Simulation summary

Q: What does HSE06 give for wolframite indium tantalate (+1% biaxial strain in the (001) plane, other dimensions held)?
A: The calculated smallest direct gap is 5.391 eV, the energy relative to the unstrained cell is 2.734 meV/atom and the mean in-plane stress, positive in tension is 4.071 GPa.

Q: What does vdW-DF3-opt2 give for GaAl3O4 (space group #5) (+2% biaxial strain in the (001) plane)?
A: The calculated smallest direct gap is 2.587 eV.